Simulation summary

We ran HSE on Co4IrPtPd2Si4 (space group I-42m) (remark: doubtful: it includes the strain energy of another functional's geometry) and found that its energy of formation is -0.3 eV/atom.
When IrKS2 (space group R-3m, #166) is calculated with mBEEF (remark: doubtful: it includes the strain energy of another functional's geometry), the energy of formation is -0.7 eV/atom.
We ran DFT-LDA on GaInTi4 (space group C2/m, #12) (remark: doubtful: it includes the strain energy of another functional's geometry) and found that its energy of formation is -0.3 eV/atom.
We ran DFT-LDA on Y3RhGa3Sn2 (space group P-62m) (remark: doubtful: it includes the strain energy of another functional's geometry) and found that its energy of formation is -0.8 eV/atom.
When As2BaIr2 (space group I4/mmm, #139) is calculated with PET-MAD-S 1.6 (machine-learned potential), the energy of formation is -0.8 eV/atom.
When PbMgAsO4Cl (space group C2/c) is calculated with GGA-PBEsol, the energy of formation is -1.5 eV/atom.
When NaAu3TiTe4 (space group P-43m) is calculated with r²SCAN, the energy of formation is -0.5 eV/atom.
We ran PET-OMat-S (machine-learned potential) on Al4NiPtRu2 (space group P4/mmm, #123) and found that its energy of formation is -0.8 eV/atom.
We ran TM on YTaN2O (space group Pnma) (remark: doubtful: it includes the strain energy of another functional's geometry) and found that its energy of formation is -2.0 eV/atom.
When Mg2GeO4 (space group Cmc21) is calculated with HSE, the energy of formation is -2.4 eV/atom.
We ran r²SCAN on Al5GaIn2P6Sb2 (space group Cm, #8) and found that its energy of formation is -0.4 eV/atom.
We ran r²SCAN-L on BaRhB (space group P4/nmm) (remark: doubtful: it includes the strain energy of another functional's geometry) and found that its energy of formation is -0.4 eV/atom.
When Au3Rh2Y3 (space group P-62m, #189) is calculated with MACE-MPA-0 (machine-learned potential), the energy of formation is -0.8 eV/atom.
When HfSb4Ta4 (space group I4/m, #87) is calculated with r²SCAN, the energy of formation is -0.2 eV/atom.
When CoRhTaZn (space group I-4m2, #119) is calculated with r²SCAN-L (remark: doubtful: it includes the strain energy of another functional's geometry), the energy of formation is -0.4 eV/atom.
We ran HSE06+D3(BJ) on Sb3SeS2 (space group P1) (remark: doubtful: it includes the strain energy of another functional's geometry) and found that its energy of formation is -0.1 eV/atom.